Relaxed structures from a DFT study of these cases:
- an O vacancy near the interface of amorphous SiO2 on amorphous InGaZnO4
- an O vacancy with added 2 H near the interface of amorphous SiO2 on amorphous InGaZnO4

They can include metastable forms and reference structures, such as a clean host or a free molecule. Learned potentials proposed many of the starting structures, and made any amorphous part.

A periodic cell (Ga20In20O149Si35Zn20, charge +2), relaxed in r2SCAN:
244
Lattice="11 0 0 0 11 0 0 0 26.3236" pbc="T T T"
Si 9.351 10.138 0.135
O 7.68 10.107 0.17
O 4.641 10.306 0.261
O 6.705 1.929 0.363
Zn 0.501 5.759 0.547
O 1.59 7.447 0.54
O 9.891 0.608 0.614
Zn 8.732 2.202 0.647
O 4.588 3.751 0.605
Ga 6.249 0.208 0.724
O 1.982 2.459 0.689
O 1.875 10.37 0.707
In 5.431 5.828 0.976
O 9.602 6.011 1.033
O 6.764 7.473 1.169
O 10.01 9.055 1.159
In 0.831 0.923 1.619
Ga 0.917 8.727 1.895
Zn 2.912 3.703 1.972
In 8.736 7.555 2.012
O 9.034 3.264 2.199
O 1.07 4.783 2.208
Zn 4.539 9.629 2.536
O 6.136 10.92 2.492
O 4.379 5.579 2.721
O 2.615 8.636 2.793
Ga 10.634 3.761 2.907
O 10.874 7.56 3.134
O 0.605 10.35 3.111
O 6.085 2.993 3.158
O 3.529 0.145 3.26
O 0.45 2.139 3.27
Zn 7.91 2.638 3.621
Zn 3.615 7.169 3.607
O 3.402 3.005 3.679
Ga 5.496 4.585 3.84
O 8.175 8.566 3.786
In 5.046 1.368 3.945
Zn 0.783 5.992 3.875
Zn 7.419 10.363 3.866
Ga 2.242 10.129 4.048
O 7.028 5.715 4.084
O 5.056 8.438 4.055
O 8.614 0.881 4.252
O 10.295 4.701 4.522
In 10.689 0.735 4.69
Zn 6.635 7.516 4.676
O 2.41 6.309 4.882
In 9.98 8.29 4.915
O 6.152 0.027 5.234
Ga 2.625 2.357 5.178
O 1.8 0.726 5.371
O 7.334 3.183 5.596
O 4.84 4.761 5.565
O 2.625 9.18 5.605
In 8.204 5.141 5.729
Zn 4.976 9.475 5.798
O 10.735 9.947 5.825
O 4.323 2.028 5.991
Ga 3.133 5.103 6.14
Zn 10.88 3.81 6.235
O 0.249 7.106 6.192
In 7.943 1.242 6.336
O 10.204 1.988 6.31
O 1.912 3.69 6.332
O 8.624 7.237 6.284
Ga 1.982 7.667 6.448
O 6.069 7.923 6.67
Ga 5.63 3.495 6.755
O 8.171 10.351 7.22
In 1.986 10.588 7.196
O 9.56 4.861 7.375
O 3.166 6.488 7.373
O 4.236 10.188 7.487
O 6.215 1.791 7.627
O 6.737 4.886 7.607
Ga 10.103 6.759 7.638
Ga 7.6 8.591 7.555
Zn 10.031 9.977 7.649
Ga 4.545 0.998 7.65
Zn 5.24 6.63 7.936
O 4.152 3.972 8.051
O 1.69 8.681 8.175
O 2.799 1.328 8.255
Zn 10.519 1.783 8.298
O 8.599 2.155 8.414
O 0.366 0.056 8.497
Ga 2.528 3.122 8.529
O 9.339 8.28 8.54
Ga 8.033 3.949 8.636
O 0.693 3.304 8.884
O 0.406 6.226 8.895
Ga 6.93 1.312 9.35
O 6.838 8.907 9.277
In 2.301 7.032 9.406
O 4.402 7.556 9.512
In 4.833 9.551 9.516
O 5.103 0.635 9.653
Ga 10.804 4.712 9.696
O 6.792 3.125 9.947
Zn 5.036 4.044 9.907
Zn 1.015 9.668 9.939
O 8.955 4.905 9.974
O 3.299 3.041 10.36
In 8.533 9.316 10.416
O 6.05 5.693 10.548
O 7.779 0.378 10.702
O 3.199 5.69 10.734
O 2.939 10.062 10.687
In 3.278 1.071 10.926
O 10.39 10.151 10.893
Ga 7.76 5.695 11.215
O 1.399 8.028 11.179
Ga 4.68 6.631 11.343
O 9.788 2.346 11.441
O 0.485 4.884 11.42
Zn 2.346 4.186 11.571
O 8.388 7.412 11.61
Ga 10.582 0.728 11.82
In 7.777 2.388 11.785
O 1.325 1.417 11.957
O 5.778 2.153 12.248
O 4.74 8.356 12.177
In 0.481 6.74 12.514
Zn 10.406 3.784 12.61
O 7.695 4.429 12.58
In 2.68 9.023 12.658
O 3.707 0.797 13.076
O 4.639 5.514 13.1
O 9.721 10.853 13.402
Si 5.227 1.244 13.478
O 2.477 4.062 13.51
O 2.335 6.796 13.479
Zn 8.666 7.569 13.488
O 10.139 5.534 13.647
O 10.437 8.267 13.634
O 6.148 10.799 13.583
Ga 5.536 9.003 13.72
O 1.278 10.153 13.759
In 1.92 1.889 13.933
In 6.069 4.032 13.912
Si 3.209 5.488 13.936
O 8.228 2.089 14.087
O 10.866 2.644 14.116
Si 10.759 9.78 14.131
Zn 7.933 0.197 14.228
O 6.907 7.957 14.383
O 5.332 2.253 14.721
O 3.959 9.128 14.662
Si 9.515 2.53 15.005
Si 9.803 5.428 15.242
O 6.396 5.399 15.36
O 3.498 5.585 15.518
O 8.72 6.646 15.489
O 9.14 4.001 15.59
Si 7.072 6.788 15.604
O 10.305 9.908 15.703
O 2.218 1.969 15.893
O 0.13 5.634 16.113
O 9.793 1.476 16.199
Si 3.999 9.648 16.224
O 5.362 10.54 16.295
O 7.892 10.781 16.395
O 2.697 10.483 16.623
Si 9.531 10.952 16.665
O 4.486 3.679 17.005
Si 3.659 5.052 17.035
O 6.623 7.455 16.988
Si 2.46 1.02 17.146
Si 6.5 0.129 17.272
O 4.204 8.44 17.252
O 6.314 1.717 17.458
O 2.16 4.89 17.65
Si 0.645 5.461 17.639
Si 5.292 7.454 17.932
O 3.764 1.42 18.042
Si 4.971 2.496 17.975
O 4.545 6.034 17.982
O 1.192 1.042 18.14
O 9.916 10.734 18.197
O 0.606 6.954 18.267
O 10.636 4.498 18.467
O 6.53 10.423 18.72
Si 10.906 0.733 19.041
O 10.023 2.06 19.304
O 5.34 3.112 19.426
O 5.83 7.992 19.369
O 2.62 8.003 19.638
Si 1.137 7.354 19.73
Si 10.349 3.567 19.767
Si 5.905 9.534 19.929
O 4.358 9.886 20.27
O 0.351 0.055 20.419
O 3.129 4.119 20.419
O 0.167 8.431 20.447
O 1.221 6.012 20.616
O 0.673 3.477 20.685
Si 4.698 3.881 20.682
O 9.123 4.137 20.68
O 5.338 5.357 20.915
Si 3.347 8.775 20.869
Si 1.755 4.578 21.109
Si 0.635 9.739 21.297
O 6.704 9.756 21.305
O 2.2 9.562 21.689
O 4.08 7.645 21.782
O 4.894 2.998 22.02
Si 5.054 6.398 22.122
Si 8.796 3.995 22.261
O 7.474 3.114 22.52
O 6.494 6.997 22.513
O 1.928 4.701 22.705
O 10.841 9.867 22.675
Si 6.753 10.397 22.818
O 6.068 0.86 22.872
O 8.926 8.1 22.919
Si 6.064 2.461 22.994
O 10.103 3.394 22.998
O 8.584 5.451 22.994
O 8.339 10.661 23.087
Si 7.904 6.907 23.258
O 4.393 5.534 23.356
Si 9.464 9.559 23.412
Si 2.938 5.033 23.907
O 6.114 9.445 23.945
O 5.711 2.914 24.515
Si 10.536 3.402 24.559
O 0.705 2.295 24.757
O 2.954 3.659 24.791
O 2.397 6.307 24.764
O 7.658 6.924 24.873
O 9.784 9.633 24.994
O 2.875 9.055 25.093
O 2.97 0.894 25.153
O 10.89 4.882 25.17
O 9.12 3.126 25.349
Si 2.206 2.342 25.394
In 8.712 5.245 25.7
Si 2.797 7.547 25.733
In 6.278 8.427 25.679
Si 3.083 10.45 25.933
Si 5.881 3.241 26.088
O 4.365 7.288 26.204
O 6.833 4.568 26.306

A periodic cell (Ga20In20O149Si35Zn20, charge +2), relaxed in HSE06:
244
Lattice="11 0 0 0 11 0 0 0 26.3236" pbc="T T T"
O 6.832 4.513 0.02
Si 9.32 10.056 0.118
O 7.653 10.043 0.21
O 6.708 1.87 0.362
Zn 8.755 2.107 0.436
O 4.577 10.318 0.352
O 9.877 0.529 0.549
Zn 0.512 5.758 0.492
O 1.613 7.426 0.539
O 4.595 3.668 0.588
O 1.914 2.414 0.652
O 1.846 10.326 0.72
Ga 6.223 0.151 0.752
In 5.422 5.775 0.983
O 9.618 5.972 1.056
O 6.817 7.361 1.059
O 9.998 8.992 1.136
In 0.786 0.867 1.589
Zn 2.933 3.637 1.933
Ga 0.878 8.676 1.895
O 9.059 3.248 1.979
In 8.714 7.516 2.002
O 1.086 4.76 2.151
Zn 4.493 9.567 2.504
O 6.118 10.982 2.542
O 4.368 5.454 2.7
Ga 10.636 3.751 2.764
O 2.499 8.568 2.875
O 10.839 7.501 3.111
O 0.508 10.313 3.105
O 0.297 2.084 3.181
Zn 7.887 2.494 3.233
O 3.513 0.014 3.324
O 6.093 2.939 3.396
O 3.32 2.827 3.597
Zn 3.574 7.056 3.573
O 8.179 8.614 3.701
Zn 0.84 5.976 3.837
Ga 5.537 4.607 3.896
O 7.017 5.781 3.939
O 5.048 8.286 3.893
Zn 7.362 10.352 3.926
In 4.98 1.282 4
Ga 2.131 10.111 4.053
O 8.448 0.995 4.316
O 10.336 4.643 4.416
In 10.54 0.788 4.669
Zn 6.711 7.572 4.787
In 9.981 8.331 4.838
O 2.413 6.259 4.912
Ga 2.547 2.283 5.13
O 1.593 0.7 5.303
In 8.492 5.256 5.325
O 6.059 10.705 5.332
O 4.784 4.718 5.571
Zn 4.608 9.284 5.582
O 2.591 9.257 5.688
O 10.499 10.028 5.834
O 4.158 1.767 5.882
O 7.368 3.587 5.897
O 8.689 7.191 6.06
O 0.249 7.237 6.16
O 10.101 2.059 6.324
O 1.862 3.638 6.257
Zn 10.912 3.814 6.289
Ga 3.108 5.085 6.27
In 7.971 1.658 6.39
Ga 1.961 7.699 6.518
O 6.038 8.085 6.592
Ga 5.695 3.859 6.936
O 9.602 5.014 7.245
Ga 6.524 9.755 7.242
In 1.533 10.648 7.188
O 2.982 6.491 7.428
O 7.953 10.854 7.382
Ga 4.441 1.057 7.604
O 6.034 2.086 7.613
Ga 10.092 6.916 7.597
Zn 9.621 9.957 7.601
O 4.683 10.221 7.571
O 3.905 3.938 7.926
O 6.625 5.21 7.9
O 2.634 1.209 8.089
O 1.683 8.788 8.211
Ga 8.2 4.313 8.293
Ga 2.322 2.985 8.432
O 10.98 0.073 8.479
Zn 10.259 1.815 8.454
O 8.413 2.488 8.473
Zn 6.035 7.087 8.454
O 9.633 8.365 8.705
O 0.522 3.335 8.758
O 0.448 6.269 8.856
O 6.706 9.096 9.116
Ga 6.678 1.764 9.396
In 2.405 7.042 9.41
O 4.427 7.65 9.546
O 4.94 0.878 9.638
Ga 10.831 4.792 9.685
Zn 0.315 9.113 9.737
In 4.722 9.689 9.702
Zn 4.62 4.133 9.781
O 8.975 4.919 9.901
O 6.43 3.513 10.087
O 2.993 2.962 10.256
In 8.196 9.66 10.463
O 7.585 0.674 10.56
O 3.49 5.558 10.641
O 6.487 6.347 10.634
O 3.111 10.101 10.936
O 10.178 10.134 10.937
Ga 7.427 4.878 10.958
In 3.236 1.105 11.097
O 1.391 7.929 11.146
Ga 4.846 6.68 11.339
O 0.514 4.867 11.405
O 9.797 2.212 11.524
Zn 2.365 4.224 11.564
Ga 10.664 0.616 11.914
O 1.344 1.339 12.112
In 7.839 2.085 12.091
O 4.737 8.306 12.176
O 7.49 8.961 12.292
O 5.803 2.206 12.362
Zn 10.403 3.728 12.598
O 7.765 4.196 12.598
In 0.543 6.689 12.597
In 2.799 8.965 12.728
O 4.751 5.475 13.086
O 3.72 0.956 13.215
O 2.436 6.747 13.448
O 2.569 4.059 13.485
Zn 8.557 7.975 13.484
Ga 5.876 9.018 13.451
O 9.843 10.809 13.525
Si 5.259 1.31 13.61
O 10.206 5.445 13.65
O 10.41 8.19 13.617
O 6.205 10.928 13.654
O 1.353 9.932 13.83
Si 3.33 5.463 13.929
In 1.978 1.976 14.049
In 6.137 4.038 13.988
O 10.942 2.639 14.147
O 8.338 1.966 14.229
Si 10.832 9.669 14.196
Zn 7.989 0.071 14.402
O 4.241 9.184 14.533
O 6.95 7.921 14.591
O 5.403 2.314 14.842
Si 9.643 2.462 15.088
Si 9.884 5.377 15.25
O 6.513 5.353 15.429
O 3.599 5.523 15.51
O 9.256 3.935 15.645
O 8.841 6.571 15.587
Si 7.213 6.727 15.711
O 10.373 9.768 15.767
O 2.225 1.934 16.011
O 0.251 5.598 16.067
Si 4.228 9.627 16.097
O 9.986 1.377 16.239
O 5.534 10.571 16.317
O 2.911 10.444 16.52
O 8.027 10.762 16.496
Si 9.673 10.867 16.726
O 4.555 3.668 17.07
Si 3.738 5.043 17.051
O 4.421 8.398 17.111
Si 2.609 0.912 17.166
O 6.82 7.293 17.16
Si 6.617 0.138 17.343
O 6.448 1.728 17.53
O 2.235 4.903 17.648
Si 0.72 5.46 17.604
Si 5.405 7.422 17.934
O 3.91 1.358 18.04
Si 5.072 2.476 18.006
O 4.586 6.043 18
O 1.408 0.779 18.233
O 0.648 6.947 18.245
O 10.061 10.635 18.249
O 10.707 4.491 18.416
O 6.601 10.428 18.786
Si 0.058 0.641 19.068
O 10.222 2.011 19.182
O 5.836 8 19.393
O 5.393 3.082 19.47
O 2.64 8.052 19.596
Si 10.429 3.52 19.678
Si 1.177 7.366 19.701
Si 5.931 9.528 19.955
O 4.391 9.892 20.305
O 3.173 4.119 20.449
O 0.203 8.424 20.44
O 0.37 0.052 20.522
O 9.13 3.982 20.542
O 1.298 6.036 20.599
O 0.71 3.502 20.653
Si 4.736 3.859 20.704
O 5.392 5.326 20.944
Si 3.371 8.768 20.854
Si 1.787 4.593 21.097
Si 0.67 9.701 21.335
O 6.72 9.717 21.342
O 4.069 7.603 21.748
O 2.233 9.525 21.713
O 4.912 2.971 22.041
Si 8.806 3.951 22.122
Si 5.048 6.377 22.12
O 7.503 3.068 22.467
O 6.449 7.013 22.574
O 1.912 4.7 22.701
O 8.576 5.451 22.702
O 10.881 9.78 22.723
O 8.903 8.077 22.849
Si 6.788 10.379 22.831
O 6.1 0.835 22.88
O 10.121 3.422 22.902
Si 6.103 2.434 22.977
O 8.378 10.641 23.073
Si 7.927 6.842 23.157
O 4.374 5.512 23.345
Si 9.466 9.502 23.387
Si 2.928 5.005 23.899
O 6.157 9.468 23.999
O 5.774 2.891 24.503
Si 10.528 3.422 24.46
O 0.68 2.304 24.693
O 2.939 3.625 24.778
O 2.404 6.271 24.782
O 7.747 6.794 24.785
O 9.708 9.515 24.984
O 2.921 0.854 25.149
O 10.853 4.88 25.13
O 2.895 9.03 25.113
O 9.095 3.13 25.215
Si 2.166 2.312 25.363
In 6.371 8.297 25.595
Si 2.82 7.518 25.735
In 8.71 5.19 25.757
Si 3.058 10.428 25.954
Si 5.893 3.19 26.078
O 4.386 7.245 26.199
